Compound, Theory, Remark, Activation energy from the adsorbed reactant [eV]
"surface reaction Pt(CO)_ad → Pt_ad + CO_ad on PtSi(011) (Si-terminated, b < a < c axis convention)", optB88-vdW//rev-vdW-DF2, the same calculation in rev-vdW-DF2 missed its lab check, 1.51